formula	symmetry	theory	result
orthorhombic Rb2MnTiS4 (rubidium manganese titanium sulfide)	Fddd, #70	r2SCAN+rVV10	valence-band separation Ev1 − Ev2 within the VBM spin channel 0.17 eV
cubic Nb6VGa intermetallic	Pm-3, #200	r2SCAN with spin–orbit coupling	spin-only saturation magnetization μ₀M_s 0.11 T
MgZrN2	Pnma	r2SCAN	shear elastic modulus 75.3 GPa; elastic modulus 195 GPa; Poisson's coefficient ν 0.30; volumetric mass density 4.49 g/cm3; bulk modulus of elasticity 159 GPa; A^U 2.1
Sr2LaPd4Sn3	P-4m2	r2SCAN	optical reflectivity R at 450 nm 41 %; optical reflectivity R at 550 nm 48 %; optical reflectivity R at 633 nm 49 %; optical reflectivity R at 650 nm 51 %
Ti4Ni3Pd	R-3m	r2SCAN	L* 71; a* value 0.00; CIE 1976 b* coordinate -8; C*ab 8
RbLa3F10	Fm-3m	r2SCAN shifted to the HSE06 gap	long-wavelength refractive index 1.52; high-frequency dielectric constant 2.33; n at 589 nm 1.53; Abbe number (νd) 89; lowest photon energy with direct absorption coefficient α_dir ≥ 1 μm⁻¹ 9.00 eV; calculated optical absorption onset relative to Eg 0.28 eV
tetragonal Sc3Pd12In intermetallic	P4/mmm, #123	r2SCAN	free-carrier plasma energy without interband screening 4.01 eV; smallest principal Drude plasma energy ħω_p 3.39 eV; lowest plasmon energy ħω_pl 8.96 eV; solar absorptivity of the opaque material 43 %; daylight transmittance of a 10 nm film 12 %; hyperbolic bandwidth 0.00 eV
orthorhombic F2INaO2	Cmcm, #63	r2SCAN shifted to the HSE06 gap	refractive index along the a axis at 589 nm 1.69; nb(589 nm) 1.61; refractive index for 589 nm light polarised parallel to the c-axis 1.84
monoclinic La5YN5 (lanthanum yttrium nitride)	C2/m, #12	r2SCAN	average QTAIM atomic volume of La 22.9 Å³; average QTAIM atomic volume of Y 14.4 Å³; average QTAIM atomic volume of N 16.7 Å³
tetragonal K2CaEuSb2 (potassium calcium europium antimonide)	P-4m2, #115	r2SCAN+rVV10	Eu spin moment magnitude (with SOC) 6.88 μB
tetragonal SrAu5Ga intermetallic	I-4m2, #119	r2SCAN	L* 86; a* value -5; CIE 1976 b* coordinate 10; C*ab 11
monoclinic Au3InGaSb (gold indium gallium antimonide)	P21/m, #11	r2SCAN	L* 90; a* value 0.00; CIE 1976 b* coordinate 2; C*ab 2